Simulation summary

formula; space group; case; functional; remark; result
InGaZnO4 (amorphous, quench rate = 3 K/ps); -; "In atom (bonded to 6 O; 3.28 Å from the defect) at an O vacancy (charge 0; the missing O was bonded to 3 In and 1 Zn; nearest metals Zn at 1.7 Å, In at 1.8 Å, In at 2.6 Å, In at 3.1 Å and In at 3.3 Å)"; LAK on r2SCAN geometries; "such values missed their lab check, which had only other elements; a learned potential made the glass"; ¹¹⁵In NMR quadrupolar coupling parameter C_Q -189 MHz
amorphous In-Ga-Zn oxide (In:Ga:Zn = 5:1:3); -; "Ga atom (bonded to 4 O; 2.40 Å from the defect) at interstitial H (charge -1; as a hydroxyl; nearest metals Ga at 2.4 Å, Ga at 2.6 Å, Zn at 2.6 Å, In at 2.7 Å and In at 2.8 Å)"; r²SCAN; "not checked against measurements; a learned potential made the glass; it may ionize in a larger cell; metals trap two of the electrons, and in HSE06 such forms are almost never as stable as charge +1; includes a lasting rearrangement of the glass; without the cell's charged background, about 0.2 eV higher per unit of positive charge; with the core hole its sign may differ"; "Ga 1s binding energy shift in the initial-state approximation, relative to the Ga mean in the pristine film -0.01 eV; initial-state chemical shift of the Ga 1s XPS binding energy from the same atom's defect-free value 0.04 eV"
AlAs (aluminium arsenide); F-43m; (110) slab, 18.1 Å slab, relaxed in the 1×1 cell, cut between atomic planes 2.01 Å apart, with Al and As outermost on both sides, for the outermost As atom; r²SCAN; -; "atomic displacement along the outward surface normal from the bulk-truncated position 0.21 angstrom; in-plane shift Δr_∥ from the bulk lattice site 0.16 angstrom; Bader effective charge Q -1.84 e; d_min(As-Al) 2.415 angstrom"
reaction Ir(EtCp)(cod)* → Ir(cyclo[CCH2CH2CHCHCH2CH2CH])(EtCp)* + H* on Ir(211); -; cod: 1,5-cyclooctadiene; harmonic transition-state theory on RPBE//rev-vdW-DF2; -; "log10 of the rate constant of the forward reaction in s⁻¹ at 200 °C 13.0; log10 of the rate constant of the forward reaction in s⁻¹ at 300 °C 13.1; log10 of the rate constant of the forward reaction in s⁻¹ at 400 °C 13.1; log10 k_b (s⁻¹ per site, unit coverages) at 300 °C -4.9; log10 γ at 300 °C, γ = reaction probability per gas-surface collision -1.5"